Simulation summary

Experimentally, Cu2MnIn (Fm-3m) has a saturation moment per atom of 0.988 μB (Heusler, 0 K). We ran DFT (PBE) on Heusler Cu₂MnIn and found that its magnetic moment is 0.93 μB per atom.